Calculated properties

Crystal; Symmetry; Case; Method; Remark; Result
bare TiN(100) slab; -; "reaction MoOCl4 → MoOCl3* + Cl* at a full inhibitor layer of aniline (bound by aniline → C6H6N* + ½ H2; 4.5 per nm²), 1.78 nm² supercell"; r2SCAN+rVV10; an unconfirmed saddle; "Bader charge of the reacting Ti atom at the transition state 1.91 e; Bader charge of the reacting Mo atom at the transition state 2.11 e; Bader charge of the reacting Cl atom at the transition state -0.69 e"
wurtzite GaN; No. 186; Cr at the Ga position (Cr_Ga), q = +1, S = 2/2, n_def = 1×10²⁰ cm⁻³, without phonon–carrier scattering, orientational average; r2SCAN + T-matrix and Boltzmann transport; "this method missed its lab check on dopants that give free carriers; leaves out scattering by the defect's spin or reorientation; the change in the bonds probably reaches beyond the atoms calculated"; lattice thermal conductivity at 300 K (with only the defect's mass change) 213 W/(m K)
O vacancy close to the GaN(0001)/Al2O3 interface; -; a-Al2O3/GaN(000-1) N-face, interface 2, 1.7 Å into the a-Al2O3, site bonded to 3 Al, E_F = E_VBM(GaN), O2 molecule reference; HISS; "one site in one model; a lower structure may be missing; not checked against measurements"; formation energy (charge +2) 1.12 eV
amorphous In-Ga oxide (In:Ga = 1:1); -; "O atom (bonded to 2 In and 2 Ga; 3.17 Å from the defect) at an O vacancy (charge 0; the missing O was bonded to 3 In and 1 Ga; nearest metals Ga at 1.8 Å, In at 1.8 Å, In at 2.2 Å, In at 2.5 Å and Ga at 3.3 Å)"; LAK on r2SCAN geometries; "such values missed their lab check; a learned potential made the glass"; quadrupole coupling C_Q of ¹⁷O -1.91 MHz